HfNiS3 (P3m1, #156) by r²SCAN+rVV10 -> ρ 5.90 g/cm^3, E_compound − E_competing phases 30 meV/atom, cohesion energy 5.42 eV per atom, D(EF) 0.07 per eV per atom
Sc3TiMnP5 (Pm) by r²SCAN+rVV10 -> ρ 3.74 g/cm^3, E_compound − E_competing phases 60 meV/atom, cohesion energy 5.23 eV per atom, D(EF) 0.27 per eV per atom
Li8Mn3Ge4O15 (Cm) by r²SCAN+U -> ρ 3.70 g/cm^3, E_compound − E_competing phases 42 meV/atom
NbO2TlY (P1, #1) by r2SCAN -> ρ 7.65 g/cm^3, E_compound − E_competing phases 123 meV/atom, cohesion energy 5.93 eV per atom, D(EF) 0.24 per eV per atom